First-principles data

| compound | symmetry | system | method | remark | result |
|---|---|---|---|---|---|
| Y$_{2}$Mn$_{3}$FeSi$_{4}$ | #115 | Ni incorporated on the Fe sublattice, sublattice concentration 1/4 | N12 | doubtful: it includes the strain energy of another functional's geometry | substitution energy -0.32 eV |
| zincblende magnesium monosulfide | - | neutral vacant Mg site, 54-atom simulation cell, Mg-rich chemical potentials | vdW-DF-C09 | doubtful: it includes the strain energy of another functional's geometry | defect formation energy 6.27 eV |